First-principles data

| Formula | Symmetry | Case | expt. | Method | Remark | Result |
|---|---|---|---|---|---|---|
| monoclinic SnZrBr6 | C2/m, monoclinic | two-dimensional (2D) nanosheet, 2 monolayers | - | HISS+SOC | - | calculated lowest direct bandgap 2.971 eV |
| orthorhombic GaAlNP | Pmc2_1, orthorhombic | (110) slab, 6.1-Å-thick slab | - | PBEsol | - | ionisation energy 5.7 eV |
| rhombohedral CsTlO2 | R-3m, rhombohedral | neutral vacancy on the thallium sublattice (VTl), 28-atom supercell | - | PBEsol+D3(BJ) | - | M_tot per cell 3 μ_B; max. atomic spin moment ms 0.310 μ_B |
| Co3CuS8 | R-3 | Ni substituting for Co, 1 in 6 | - | LDA | - | density of electronic states g(E) within roughly 0.4 eV on either side of the Fermi level 0.571 states/eV per atom; max. atomic spin moment ms 0.001 μ_B |
| monoclinic Cu4SnSiSe2Te4 | Cm, monoclinic | - | - | r²SCAN | - | volume 26 Å^3/atom |
| monoclinic silicon carbide | Cm, monoclinic | (010) slab, 4.4-Å-thick slab | SiC (hexagonal, P63mc): mean surface energy 3 J/m² | SevenNet-0 (machine-learned potential) | - | surface energy γ 0.7 J m-2 |
| Hf6Ir5Rh | P-1 | neutral Ir vacancy (next to 8 Hf, 4 Ir and 2 Rh), 24-atom cell, from the pure elements | - | PET-OMat-S (machine-learned potential) | - | formation energy 2.3 eV |
| orthorhombic Sr2Y2Cu2SeSTe4 | Amm2, orthorhombic | - | - | vdW-DF3-opt2 | doubtful: it includes the strain energy of another functional's geometry | excess enthalpy over a mechanical mixture of Cmcm SrYCuSeTe2 and Cmcm SrYCuSTe2 0.626 meV atom⁻¹ |
| cubic AuBi | Fm-3m, cubic | - | - | HSE06 | - | density of electronic states g(E) within roughly 0.2 eV on either side of the Fermi level 0.433 states/eV per atom; Fermi velocity averaged over the Fermi surface 14.39 10⁵ m/s |
| orthorhombic Sr2Ag | Pnma, orthorhombic | - | - | r²SCAN | - | volume 38 Å^3/atom |
| Ag2Te2Se | C2/m | (100) surface, 10.4 Å film | - | HSE06 | doubtful: it includes the strain energy of another functional's geometry | surface energy γ 0.3 J m-2 |
| NbMo3S4Se4 | Pmm2 | I substituting for S (next to 3 Mo), 1 in 16 | - | rVV10 | - | density of electronic states g(E) within roughly 0.4 eV on either side of the Fermi level 0.293 states/eV per atom |
| ε-nickel nitride | - | carbon incorporated on the nitrogen sublattice (CN), 1 in every 6 substituted | - | r²SCAN | - | lattice constant a 4.564 Å; unit-cell edge length c 4.252 Å; average bond length at the dopant site (6 nearest neighbors) 1.868 Å; change in average atomic volume -0.114 % |
| monoclinic Mg2ZnCdS4 | Cm, monoclinic | - | - | PBEsol | - | effective mass of electrons 0.21 m_0 |
| monoclinic Na3Cu2SbO6 | C2/m, monoclinic | bismuth incorporated on the copper sublattice (BiCu), 1 in every 6 substituted | - | HSE12s | not the ground state; doubtful | calculated widest DOS gap near the Fermi level EF 2.625 eV |
| trigonal AgCuAl2 | P3m1, trigonal | - | - | LDA | - | density of electronic states g(E) within roughly 0.4 eV on either side of the Fermi level 0.297 states/eV per atom |
| trigonal NiSnSb2 | P3m1, trigonal | (11-20) slab, 8.2-Å-thick slab | - | PBEsol | - | work function φ 4.2 eV |
| orthorhombic NaAuGe | Imm2, orthorhombic | neutral vacancy on the sodium sublattice (VNa) (site 2 of 2), 24-atom supercell | - | PBEsol | - | density of electronic states g(E) within roughly 0.4 eV on either side of the Fermi level 0.343 states/eV per atom |
| rhombohedral MgCdSeTe | R3m, rhombohedral | - | - | PBEsol | - | stiffness matrix element C44 11.71 GPa; Poisson's ratio from the Hill-averaged bulk and shear moduli 0.353; longitudinal sound velocity vl (polycrystalline) 3.605 km s⁻¹; transverse sound velocity vt of the polycrystalline aggregate 1.719 km s⁻¹; ΘD (elastic) 184.7 K |
| Cs2HOCl | - | (010) surface slab, approximately 9 Å thick, indexed in the unit cell of the ordered structure | - | HISS | - | calculated lowest direct bandgap 5.363 eV |
| tetragonal Ti2NbCN2 | I4/mmm, tetragonal | neutral vacancy on the titanium sublattice (VTi), pure-element reservoirs, 30-atom supercell | - | PET-OMAD-S (machine-learned potential) | - | formation energy 3.9 eV |
| rhombohedral NaZnSeH | R-3m, rhombohedral | - | - | vdW-DF | - | calculated widest DOS gap near the Fermi level EF 2.477 eV; calculated E_LUMO − E_HOMO 2.477 eV |
| tetragonal In2GaAl2N5 | I-4m2, tetragonal | neutral vacancy on the aluminum sublattice (VAl), 50-atom supercell | - | HSE06 | - | calculated widest DOS gap near the Fermi level EF 0.660 eV; calculated E_LUMO − E_HOMO 0.660 eV; M_tot per cell 3 μ_B; max. atomic spin moment ms 0.625 μ_B |
| orthorhombic Pt6Cu5Sb | Immm, orthorhombic | (001) slab, 5.9-Å-thick slab | - | PBEsol | - | surface energy γ 2.2 J m-2 |
| tetragonal Sr2Cu3Ga4Ge | P-4m2, tetragonal | - | - | r²SCAN | - | lattice constant a 4.234 Å; unit-cell edge length c 10.67 Å |
| Al5P3AsSb | R3m | - | - | r²SCAN | - | volume 23 Å^3/atom |
| cubic NaBa4B3N6 | Im-3m, cubic | phosphorus incorporated on the nitrogen sublattice (PN), 1 in every 12 substituted | - | r²SCAN | - | substitution energy E_sub 1.5 eV |
| orthorhombic CsGdCdSe3 | Cmcm, orthorhombic | - | band gap 2.6 eV (single crystal, (010) face) | HSE06 | - | calculated widest DOS gap near the Fermi level EF 2.878 eV; calculated E_LUMO − E_HOMO 2.878 eV; max. atomic spin moment ms 7.032 μ_B |
| cubic SnC7 | P-43m, cubic | - | - | vdW-DF-cx | - | formation enthalpy 1.3 eV/atom |
| TaCo | Cmcm | (110) surface, 4.2 Å film | - | r²SCAN | - | work function φ 4.1 eV |
| tetragonal CaZn2AlSi | I-4m2, tetragonal | (100) slab, 10.0-Å-thick slab | - | HSE06 | doubtful: it includes the strain energy of another functional's geometry | surface energy γ 0.9 J m-2 |
| ScCrAs2 | R-3m | (11-20) surface, 7.5 Å film | - | r²SCAN | - | work function φ 4.6 eV |